Simulation summary

Ba$_{3}$Ti$_{2}$NbO$_{9}$ [P$\bar{3}$m1] by r2SCAN+U => Ba 5d partial density of states at the Fermi level per eV per Ba atom 0.020, Ti 3d partial density of states at the Fermi level per eV per Ti atom 0.86, Nb 4d partial density of states at the Fermi level per eV per Nb atom 0.54, O 2p partial density of states at the Fermi level per eV per O atom 0.019
Na2CaPuCl8 [P2/m] by r2SCAN+rVV10 => E$_{f}$ -2.27 eV atom⁻¹
BaZn$_{2}$(BO$_{3}$)$_{2}$ [P$\bar{1}$] by hybrid DFT (HSE06) => theoretical lowest direct bandgap 5.52 eV, theoretical band gap with SOC 5.00 eV
C$_{6}$H$_{8}$CdClO$_{3}$P [C2/c] by r2SCAN+rVV10 => m$_{e}$* along b 1.5 m0, electron effective mass along a direction 17° from [001] 1.8 m0, electron mass in a direction 17° away from the perpendicular to the b–c plane 3.9 m0